DFT results

silicon-I, C_i–Sb_Si complex, charge 0, spin 1/2, about Cs symmetry, nucleus: Si with 4 Si at 2.33 to 2.36 Å, 3.71 Å from the atom with the most spin, mean of 2 alike | r2SCAN on HSE06 geometries | spin density integrated over the atom's Voronoi cell 0.028 electrons
4H-SiC [P63mc], interstitial N next to interstitial N, 4H polytype, charge -1, spin 1/2, about C1 symmetry, nucleus: Si with 4 C at 1.84 to 1.89 Å, 2.52 Å from the atom with the most spin | r2SCAN on HSE06 geometries (remark: this charge is never the stable one) | spin density integrated over the atom's Voronoi cell 0.043 electrons
monoclinic HfO2 [P21/c], F on O's site next to a vacancy of O, charge 0, spin 1/2, on the O site with 4 Hf at a mean 2.20 Å and the O site with 3 Hf at a mean 2.08 Å, about C1 symmetry, nucleus: Hf with 6 O at 2.03 to 2.28 Å, 3.28 Å from the atom with the most spin | DD-PBE0 on HSE06 geometries | spin density integrated over the atom's Voronoi cell 0.071 electrons
beta-silicon nitride, O_i–Al_Si complex, charge 0, spin 1/2, about C1 symmetry, nucleus: Si with 4 N at 1.70 to 1.78 Å, 2.43 Å from the atom with the most spin | PBEsol on HSE06 geometries | spin density integrated over the atom's Voronoi cell 0.002 electrons
α-quartz SiO2 [P3221], B on Si's site next to Sn on Si's site, charge 0, spin 1/2, about C1 symmetry, nucleus: Si with 4 O at 1.61 to 1.63 Å, 3.86 Å from the atom with the most spin | DD-PBE0 on HSE06 geometries | spin density integrated over the atom's Voronoi cell -0.001 electrons